Simulation summary

With r2SCAN, we obtain for Hf2Ti2Al3 in P6/mmm, #191 a DOS within ~0.4 eV of EF of 0.538 states/eV per atom.

Calculations on Mg4BiPN6 in Cm with PET-OMat-S+D3(BJ) (machine-learned potential) yield a formation energy per atom of -0.63 eV/atom.

With PBEsol+SOC, we obtain for Hf4CoZn in P4/mmm, #123 a DOS within ~0.4 eV of EF of 0.772 states/eV per atom.

With optPBE-vdW, we obtain for LiThNTe in R-3m, #166 a bulk modulus B0 of 66 GPa.

With rev-vdW-DF2, we obtain for RbCd3ZnPAs2 in Pmm2, #25 a V/N of 25.4 Å^3/atom.

Calculations on La3Zn2Sn in P4/mmm, #123 (constrained to the La3Zn2Al lattice) with HSE03 yield a DOS within ~0.2 eV of EF of 0.748 states/eV per atom.

Calculations on InSbSe in Pm, #6 with r2SCAN+D3(BJ) yield an a of 6.806 angstrom, a b of 4.074 angstrom, a lattice parameter c of 7.579 angstrom, a mass per unit volume of 5.214 g/cc, an average nearest-neighbor distance of 2.700 angstrom and an average distance d_avg from In to the 4 nearest atoms of 2.690 angstrom.

With PBEsol, we obtain for ordered HfAs0.5P0.5 in R3m, #160 a min. optical phonon freq. at Γ (imag. as negative) of 125.2 1/cm.

With HSE06, we obtain for MnCo2In3 in Cmmm, #65 (remark: doubtful: the cell isn't fully relaxed) a DOS within ~0.2 eV of EF of 0.311 states/eV per atom, a spin polarization around the Fermi energy of -32.52 % and a largest on-site spin moment of 4.059 μ_B.

Calculations on TaZn2Al in P4/mmm, #123 with HISS+SOC yield a V/N of 15.0 Å^3/atom.

Calculations on TaGaSeCl4 in C2, #5 with rVV10 yield a bulk modulus B0 of 19 GPa.

With r2SCAN, we obtain for Hf2CAs in R3m, #160 a DOS within ~0.2 eV of EF of 0.484 states/eV per atom, a mean magnitude of the group velocity on the Fermi surface of 4.391 10⁵ m/s, an isotropically averaged Drude plasma energy of 4.113 eV, a basal-plane Drude plasma energy ħω_p of 4.532 eV, a c-axis Drude plasma frequency of 3.112 eV and a direction-averaged resistivity scaling figure of merit (ρ0λ) of 14.15 10⁻¹⁶ Ω m².